DFT results

Task: estimate the r2SCAN result for the Ta-C pair (Ta_Hf–C_O) in ordered Hf0.5Zr0.5O2 (Pc, no. 7) (polar o-phase, (001) planes stacked Hf/Zr/Hf/Zr, q = -1, O site with 2 × d(Hf–O) of 2.12–2.24 Å and 2 × d(Zr–O) of 2.15–2.26 Å).
Answer: net Bader charge of one zirconium atom located 2.9 Å from the centre of the defect 2.56 e, net Bader charge of one oxygen atom located 3.0 Å from the centre of the defect -1.32 e, net Bader charge of one oxygen atom located 3.2 Å from the centre of the defect -1.31 e, net Bader charge of one oxygen atom located 3.3 Å from the centre of the defect -1.32 e, average Bader charge of 2 O atoms 3.4 Å from the defect center -1.33 e and net Bader charge of one oxygen atom located 3.5 Å from the centre of the defect -1.34 e

Q: What does r2SCAN give for the H-Zr pair (H_i–Zr_Al) in wurtzite aluminum nitride (P6_3mc, no. 186) (charge 0, atom: Zr with 1 H at 1.86 Å and 5 N at 2.05 to 2.92 Å, part of the defect)?
A: The ground-state Bader charge of Zr is 2.25 e.